At the detailed balance with unit sticking on RPBE//rev-vdW-DF2 level, SiH₄* on Ru(101̄1) (remark: the same calculation in rev-vdW-DF2 missed its lab check on binding energies; some starts fell apart, so it may be short-lived) shows a lg(k_des/s⁻¹) at T = 200 °C of -2.5, a lg(k_des/s⁻¹) at T = 300 °C of 0.4 and a lg(k_des/s⁻¹) at T = 400 °C of 2.5.
At the r²SCAN+rVV10 level, Ag_3/ML-WS₂ (ML = monolayer) (lowest flat-lying form) shows a shortest intracluster Ag–Ag distance of 2.65 Å, a shortest distance to a surface S atom of 2.85 Å, a qB(cluster) of 0.49 e, a total Hirshfeld spin moment of the cluster of 0.4 Bohr magnetons and an adhesion energy of the cluster to the support, without cluster relaxation energy (positive = attractive) of 1.33 eV.